the CHCHCCHCO* fragmentation step giving CHCHCCH* + CO* on an Ir(100) slab was studied in rev-vdW-DF2 (remark: not checked against measurements), where its reaction energy relative to isolated adsorbed species, without coadsorbate interactions equals -0.98 eV.

Within r2SCAN+rVV10, the etch step (*NH)(*O)SiF2 + HF(g) + NH3(g) → (*NH)SiF3 + *OH + NH3(g) (HF breaking the Si-O back bond, with NH3 as the proton's relay; once the site has reacted with 1 HF) on amorphous Si2N2O with 1.7 NH2, 3.4 OH and 3.4 NH per nm² (at the Si that starts bonded to F at 1.58, F at 1.60, O at 1.62 and N at 1.68 Å, whose 1.62 Å bond breaks, 1.18 nm² cell) (remark: not checked against measurements; its edge-sharing tetrahedra may be unusually reactive; one patch of a glass that a learned potential made; one site of one small amorphous model; the surface is metastable, as it has a lower form) is found to have a ΣE(isolated products) − ΣE(isolated reactants) of -0.47 eV and a reaction energy from separated reactants to adsorbed products of -0.77 eV.

CH₃OH* dissociation to CH₃O* and H* on the Rh(211) surface at a Cp precoverage of 1.7 nm⁻² (surface cell area 1.78 nm²) was studied in optB88-vdW//rev-vdW-DF2 (remark: not checked against measurements; the search may have missed a lower arrangement of the layer), where its reaction energy relative to isolated adsorbed species, without coadsorbate interactions equals -0.60 eV.

Within HSE06-D3(BJ)//r2SCAN+rVV10 with a ωB97M-V cluster correction, the reaction N-H* + N-Ta(NMe2)4* → (N)2Ta(NMe2)3* + HNMe2 (later ligand exchange; following N-H* + Ta(NMe2)5 → N-Ta(NMe2)4* + HNMe2; the grafted Ta is bonded to one NH of the surface) on β-Si₃N₄(0001) (NH₂: 6.0/nm², NH: 6.0/nm²) (1.50 nm² supercell) (remark: not checked against measurements; may be largely strain) is found to have an E(separated products) − E(initial state) of 0.88 eV, a reaction energy to the bound products, pre-desorption of 0.64 eV and a desorption energy of the gas-phase product of 0.24 eV.

Within optB88-vdW//rev-vdW-DF2, the reaction Al(CH3CH(CH2)CH3)(N(CH3)2)* → Al(CH3CH(CH2)CH3)* + N(CH3)2* on Al-terminated D023-ZrAl3(110) (remark: this method puts whole depositions too far uphill) is found to have a reaction energy relative to isolated adsorbed species, without coadsorbate interactions of 0.03 eV.

Within RPBE//rev-vdW-DF2, the elementary step CH₂NH* + * → CHNH* + H* on Ni₂Al₃(101̄1) with Al termination (remark: not checked against measurements) is found to have a reaction energy relative to isolated adsorbed species, without coadsorbate interactions of 0.11 eV.

the reaction TaCpN* → Ta(Cp)* + N* on N-terminated ε-TaN(10-11) was studied in optB88-vdW//rev-vdW-DF2 (remark: this method puts whole depositions too far uphill), where its reaction energy relative to isolated adsorbed species, without coadsorbate interactions equals 0.66 eV.

the NiSi(010) surface step CH₃C(CH₂)N(ad) → CH₂C(CH₂)N(ad) + H(ad) (Ni/Si-terminated, cell edges b < a < c) was studied in rev-vdW-DF2 (remark: not checked against measurements), where its reaction energy relative to isolated adsorbed species, without coadsorbate interactions equals -0.12 eV.

Within r2SCAN+rVV10//rev-vdW-DF2, CuI dissociation (CuI* → Cu* + I*) on Al-terminated θ-CuAl₂(001) carrying 6.2 preadsorbed C₂H₅ per square nanometre (surface cell area 1.46 nm²) (remark: this method puts whole depositions too far uphill; the surface itself rearranges; the layer rearranges into a higher form than its reference, and a lower one may exist; the layer rearranges into a lower form than its reference; an adsorbed atom has sunk below the surface; the layer has a lower arrangement that the search missed) is found to have a reaction energy relative to isolated adsorbed species, without coadsorbate interactions of -0.19 eV.

cyclo[CH(SiI₂)CHCHCHCH]* splitting into cyclo[CH(SiI)CHCHCHCH]* and I* on Si-terminated HfSi(210) (lattice axes b < c < a) was studied in r2SCAN+rVV10//rev-vdW-DF2 (remark: not checked against measurements), where its reaction energy relative to isolated adsorbed species, without coadsorbate interactions equals -0.30 eV.

Within RPBE//rev-vdW-DF2, the CF₂C(O)CHC(CF₃)O* → CF₃C(O)CHC(CF)O* + F* step on a η2-CuAl(001) slab with Al/Cu termination, Miller indices referred to axes b < c < a (remark: not checked against measurements) is found to have a reaction energy relative to isolated adsorbed species, without coadsorbate interactions of -1.72 eV.

Within r2SCAN+rVV10, the etch step (*Cl)2(*O)TiCl2 → the surface without it + TiCl4(g) (TiCl4 leaving; once the site has reacted with 4 HCl) on pristine (001) facet of anatase TiO₂ (1.28 nm² surface cell) (remark: not checked against measurements; it's only for a move to another site; the surface is metastable, as it has a lower form) is found to have an energy of reaction to the adsorbed products, desorption energy not included of 1.10 eV.

the decomposition of surface-bound SiH₂Cl₂ to surface-bound SiH₂Cl and Cl on Si-terminated CoSi₂(111) bearing an Cl precoverage of 9.0 per nm² (surface cell area 1.12 nm²) was studied in RPBE//rev-vdW-DF2 (remark: not checked against measurements; the surface itself rearranges; the layer rearranges into a higher form than its reference, and a lower one may exist; may include a further rebuilding of the surface), where its reaction energy relative to isolated adsorbed species, without coadsorbate interactions equals 3.13 eV.

the elementary step AlH₂F* + * → AlHF* + H* on NiAl(100) with Al termination was studied in optB88-vdW//rev-vdW-DF2 (remark: this method puts whole depositions too far uphill), where its reaction energy relative to isolated adsorbed species, without coadsorbate interactions equals -0.14 eV.

Within RPBE//r2SCAN+rVV10, the etch step (*Si)Si(OH)3 + H2O(g) + NH3(g) → *SiH + NH3(g) + Si(OH)4(g) (H2O breaking the last Si-Si back bond, with NH3 as the proton's relay; once the site has reacted with 2 H2O) on hydrogen-terminated silicon (110) with one Si-H bond per top-layer atom (1.25 nm² surface cell) (remark: not checked against measurements; may include the relief of strain in an etched pit) is found to have a ΣE(isolated products) − ΣE(isolated reactants) of -3.36 eV, a reaction energy from separated reactants to adsorbed products of -3.35 eV and an energy to remove the two co-adsorbed product molecules to the gas phase of -0.02 eV.

Within RPBE//rev-vdW-DF2, the reaction HfHCp(NH)Cl* → HfH(NH)Cl* + (Cp)* on Hf/N-terminated HfN(100) (remark: this method puts whole depositions too far uphill) is found to have a reaction energy relative to isolated adsorbed species, without coadsorbate interactions of 0.74 eV.

The etch step (*Si)SiH3 + *Ge-H → *Si-*Ge + SiH4(g) (SiH4 leaving, with a neighbour's H; once the site has reacted with 2 H2) on (100) surface of Si₀.₅Ge₀.₅ in the 2×1 reconstruction with one H at each end of every dimer (Si site with initial bond lengths Si–H 1.48, 1.49, 1.49 Å and Si–Si 2.35 Å, 2.35 Å bond cleaved, 1.22 nm² cell) was studied in HSE06-D3(BJ)//r2SCAN+rVV10 with a ωB97M-V cluster correction (remark: r2SCAN+rVV10 missed its lab check on desorption; may include the relief of strain in an etched pit; one random arrangement of the alloy), where its rxn energy (to sep. products) equals 2.17 eV.

Within optB88-vdW//rev-vdW-DF2, the reaction SiH4* → SiH3* + H* on Si-terminated Mo3Si(110) precovered with 7.4 Br per nm² (1.35 nm² cell) (remark: not checked against measurements; the layer rearranges into a higher form than its reference, and a lower one may exist; an adsorbed state may be short-lived) is found to have a reaction energy relative to isolated adsorbed species, without coadsorbate interactions of 0.56 eV.

Within optB88-vdW//rev-vdW-DF2, the reaction HCOOH* + O* → HCOO* + OH* on Mo(110) precovered with 6.2 O per nm² (1.12 nm² cell) (remark: not checked against measurements) is found to have a reaction energy relative to isolated adsorbed species, without coadsorbate interactions of -0.37 eV.

the reaction CH3N* → CH3* + N* on Al/Ru-terminated RuAl(110) was studied in RPBE//rev-vdW-DF2 (remark: not checked against measurements), where its reaction energy relative to isolated adsorbed species, without coadsorbate interactions equals 0.12 eV.

Within RPBE//r2SCAN+rVV10, the ligand transfer F* + Sn(acac)2 → acac* + SnF(acac), which hands acac to the added Al atom (originally bonded to 5 F) on α-AlF₃(011̄2) with a single AlF₃ ad-unit (1.92 nm² surface cell) (remark: not checked against measurements; the product has a lower form) is found to have an energy of the separated products relative to the most strongly bound state found of 0.20 eV.

The reaction Hf-O + H2S → Hf-SH + H-O of one molecule with one Hf-O bond in a-HfSiO₄ (site-averaged over 3 representative bonds) was studied in r2SCAN on r2SCAN+rVV10 geometries (remark: the same calculation in r2SCAN+rVV10 missed its lab check on reaction energies; a learned potential made the glass; the search is unsure in glasses with a metal; many such bonds gave no path; at some sites the attacked bond doesn't fully break; at some sites it includes a lasting rearrangement of the glass), where its E(product) − E(empty glass) − E(free molecule) equals 1.21 eV.

Within r2SCAN+rVV10, the reaction O-TaCl4* + H2O → O-TaCl3(OH)* + HCl (co-reactant's ligand exchange; following O-H* + TaCl5 → O-TaCl4* + HCl; the grafted Ta is bonded to two O of the surface; one surface proton has also moved) on hydroxyl-covered (0001) face of hexagonal La₂O₃ with an areal density of 10.0 OH nm⁻² (1.20 nm² surface cell) (remark: not checked against measurements) is found to have an energy change on going from the separated reactants to the separated products of 0.27 eV, an energy of the separated products relative to the separated reactants, at the best site found of 0.17 eV, a reaction energy from separated reactants to adsorbed products, before desorption of -0.20 eV and a desorption energy of the gaseous product of 0.47 eV.

Within ωB97M-V//r2SCAN+rVV10, the reaction O-Zr(NMe2)3* + H2O → O-Zr(NMe2)2(OH)* + HNMe2 (co-reactant's ligand exchange; following O-H* + Zr(NMe2)4 → O-Zr(NMe2)3* + HNMe2; the grafted Zr is bonded to two O and one OH of the surface) on amorphous Ta₂O₅ with an areal OH density of 4.7 groups/nm² (1.27 nm² surface cell) (remark: not checked against measurements; one patch of a glass that a learned potential made; other bonds change too; the reference surface relaxed to a lower form; the starting fragment isn't quite the equation's) is found to have an energy change on going from the separated reactants to the separated products of -0.97 eV, a reaction energy from separated reactants to adsorbed products, before desorption of -1.87 eV and a desorption energy of the gaseous product of 0.90 eV.